First-principles data

Crystal, Symmetry, System, Theory, Remark, Result
bixbyite In2O3, Ia-3, "magnesium substituting for indium paired with germanium substituting for indium (Mg_In–Ge_In), charge-state-specific ground-state geometry", DD-r2SCAN, not checked against measurements, "relaxation volume of the defect with charge 0 -14.8 Å3; min. slope of formation energy vs. (001) biaxial tensile strain across orientational variants of the defect, charge 0 162 meV/%; biaxial strain coefficient of the defect formation energy ((001) plane, tensile positive), highest value over all orientations, charge state 0 175 meV/%; lowest slope of formation energy vs. tensile strain among defect orientations, uniaxial stress along [110], charge 0 35 meV/%; highest slope of formation energy vs. tensile strain among defect orientations, uniaxial stress along [110], charge 0 85 meV/%"
monoclinic ZrO2, -, "niobium substituting for zirconium paired with gallium substituting for zirconium (Nb_Zr–Ga_Zr), charge-state-specific ground-state geometry", DFT-r2SCAN, not checked against measurements, "charge-state -1 relaxation volume, Fermi level pinned to the valence band edge -2.9 Å3; V_rel (q = -1, E_F = CBM) -3.0 Å3"